First-principles data

We ran r²SCAN+rVV10 on CF$_{4}$ adsorbed on the clean Pt(111) surface (0.94 intact molecules per nm²) (remark: this method missed its lab check) and found that its electronic adsorption energy ΔE$_{ads}$, exothermic negative is -0.27 eV.